DFT results

| compound | space group | system | functional | remark | result |
|---|---|---|---|---|---|
| Mn3Ir | P63/mmc | (10-10) surface, 13.4 Å film | PBE | doubtful | E_surf 2.7 J/m^2 |
| ZrHfSe₄ | I4̄m2 | (100)-oriented surface, 10.5 Å slab | PBEsol | - | VBM depth below vacuum 5.8 eV |
| TiSeS | P3̄m1 | neutral point defect V_{S}, vs. pure elements, 24 atoms/cell | PET-OMat-S (machine-learned potential) | doubtful: it includes the strain energy of another functional's geometry | E_f 2.2 eV |
| AlIn₂GaO₆ | P6̄m2 | point defect Zn_{In}, 1 of 6 replaced | PBE | - | total spin moment ms of the cell 1 μ_B; highest spin magnetic moment among all atomic sites 0.089 μ_B |
| LiBiSeTe | Pmn2₁ | (100)-oriented surface, 4.4 Å slab | HSE06@PBE | - | VBM depth below vacuum 5.2 eV |
| Cd₅MgS₅Se | P31m | (101̄0)-oriented surface, 6.2 Å slab | PBEsol | - | E_surf 0.4 J/m^2 |
| SnHf2GeO8 | P2 | - | SevenNet-l3i5 (machine-learned potential) | - | ΔEf -2.5 eV per atom |
| CaZn2AsSb | P3m1 | (11-20) surface, 8.5 Å film | r2SCAN | - | electron affinity (EA) 3.2 eV |
| Fe₂GaN₃ | Imm2 | (010)-oriented surface, 4.7 Å slab | PET-OMat-S (machine-learned potential) | - | E_surf 1.4 J/m^2 |
| Mo2Co2NiSi4 | P3m1 | - | PBEsol | - | ΔEf -0.3 eV per atom |
| Sn₃PbS₂Se₂ | - | two-dimensional structure | rSCAN | - | computed VBM–CBM gap 1.4 eV |
| TaMo | Cmmm | (100)-oriented surface, 6.4 Å slab | EAM (force field) | - | E_surf 2.5 J/m^2 |
| HfPtS₄ | P2/m | two-dimensional structure, 1L nanosheet | GLLB-SC | - | computed VBM–CBM gap 1.4 eV |
| MoSi2-type Hf₂Cu | - | (100)-oriented surface, 6.3 Å slab | r2SCAN | - | work function 3.4 eV |
| SnTeSe | - | two-dimensional structure | r2SCAN | - | computed VBM–CBM gap 0.4 eV |
| InAl₂GaAsPSb₂ | Cm | - | PBE+D3 | - | ΔEf -0.3 eV per atom |